1. Si3GeO8 in C2: PBE+D3(BJ) computed largest energy gap near the Fermi level 4.758 eV, computed energy of the lowest unoccupied state relative to the highest occupied state 4.758 eV